First-principles data

r2SCAN gives Mg substituting for Si at the Σ11 (113)[1-10] symmetric tilt grain boundary in fluorite CoSi2 (substituting for Si 1.4 Å from the boundary plane, one solute atom per 0.94 nm²) (remark: not checked against measurements) a segregation energy from a substitutional site in bulk CoSi2 (negative if bound) of -1.21 eV.
r2SCAN gives carbon substituted for silicon at the coincidence interface between silicon-terminated CoSi2(111) and ruthenium (0001) (in place of silicon at 0.9 Å from the interface, solute coverage of one atom per 0.86 nm², 7 surface cells matched to 13, twisted by 5.2°, ruthenium under 2% and 2% strain) (remark: not checked against measurements; an idealized interface, with no sites tried inside the Ru) a segregation energy from a substitutional site in bulk CoSi2 (negative if bound) of -1.00 eV.
PBEsol predicts that Ti substituting for Co at the coincidence interface of Si-terminated CoSi2(111) with Ta-terminated WC-type TaN(0001) (area per solute 0.86 nm², supercell with 7:12 surface cells, rotation angle 10.9°, in-plane strains in TaN of -2.2% and -2.2%) (remark: not checked against measurements; an idealized interface, with no sites tried inside the TaN) has a segregation energy from a substitutional site in bulk CoSi2 (negative if bound) (most stable site) of -0.74 eV.
r2SCAN gives Si-site Co at the coincidence heterointerface of CoSi2(111) (Si termination) with Si3N4(0001) (β phase) (substituting on the most compressed Si site, one antisite atom per 0.49 nm², matched at 4:1 surface cells, rotated by 0°, Si3N4 strained by -1.2% and -1.2%) (remark: not checked against measurements; an idealized interface, with no sites tried inside the Si3N4; the antisite atom relaxes over 1 Å off that site) a segregation energy from a substitutional site in bulk CoSi2 (negative if bound) of -0.03 eV.
r2SCAN+rVV10 predicts that Co substituting for Si at the coincidence interface of Si-terminated CoSi2(111) with two sheets of graphene (Γ_antisite = 1/(1.10 nm²), surface cells 3:7, twist θ = 10.9°, graphene strain ε = 0.1% and 0.1%) (remark: not checked against measurements; an idealized interface, with no sites tried inside the graphene; the antisite atom relaxes over 1 Å off that site) has a segregation energy from a substitutional site in bulk CoSi2 (negative if bound) (most stable site) of -0.92 eV.
r2SCAN gives Si substituting for Co at the coincidence interface of Si-terminated CoSi2(111) with bcc Ta(110) (substituting on the most compressed Co site, one antisite atom per 1.22 nm², matched at 5:8 surface cells, rotated by 24.7°, Ta strained by 0.5% and -1.5%) (remark: not checked against measurements; an idealized interface, with no sites tried inside the Ta) a segregation energy from a substitutional site in bulk CoSi2 (negative if bound) of 0.92 eV.
r2SCAN gives S substituting for Si at the coincidence interface of Si-terminated CoSi2(111) with N-terminated wurtzite AlN(000-1) (substituting for Si 1.4 Å from the interface plane, one solute atom per 1.10 nm², matched at 9:13 surface cells, rotated by 13.9°, AlN strained by 0.7% and 0.7%) (remark: not checked against measurements; an idealized interface, with no sites tried inside the AlN; the solute relaxes over 1 Å off that site) a segregation energy from a substitutional site in bulk CoSi2 (negative if bound) of 0.22 eV.
r2SCAN predicts that Al substituting for Si at the coincidence interface of Si-terminated CoSi2(111) with Si-terminated 3C-SiC(111) (one solute atom per 1.10 nm², matched at 9:13 surface cells, rotated by 13.9°, SiC strained by 1.5% and 1.5%) (remark: not checked against measurements; an idealized interface, with no sites tried inside the SiC) has a segregation energy from a substitutional site in bulk CoSi2 (negative if bound) (most stable site) of -0.37 eV.
PBEsol predicts that S substituting for Co at the coincidence interface of Si-terminated CoSi2(111) with Ti(0001) (0.86 nm² of interface per solute atom, supercell with 7:12 surface cells, rotation angle 10.9°, in-plane strains in Ti of -2.2% and -2.2%) (remark: not checked against measurements; an idealized interface, with no sites tried inside the Ti; the partner has distorted; a lower, rearranged form isn't counted; the interface was relaxed in a higher electronic state) has a segregation energy from a substitutional site in bulk CoSi2 (negative if bound) (most stable site) of -0.22 eV.